Simulation summary

In<sub>3</sub>PAs<sub>2</sub>(11-20) surface (space group No. 156), slab thickness = 6.4 Å by DFT (PBE) → ionization potential 4.9 eV
MoO<sub>3</sub>-II, sheet, 1 layer thick by vdW-DF2 → ionization potential 8.6 eV [measured: MoO3 (Pnma): ionisation energy = 9.5 eV]
beta-Si<sub>3</sub>N<sub>4</sub>(0001) surface (space group No. 176), slab thickness = 5.8 Å by PBE+D3 → ionization potential 6.1 eV
zinc-blende MgTe(110) surface, slab thickness = 4.6 Å by HSE06@PBE → ionization potential 6.5 eV
SnSiGe2 (space group C2/m), (100) surface, 6.8 Å film, hydrogen-capped by DFT (PBE) → ionization potential 4.4 eV
ZnCdS<sub>2</sub>(11-20) surface (space group No. 156), slab thickness = 3.9 Å by HSE06@PBE → ionization potential 6.9 eV
2H-WSSe (space group No. 186), sheet, 3 ML by DFT-LDA (remark: doubtful) → ionization potential 4.0 eV
SiSn(001) surface (space group No. 51), 6.1-Å-thick slab passivated with hydrogen by DFT (PBE) → ionization potential 5.1 eV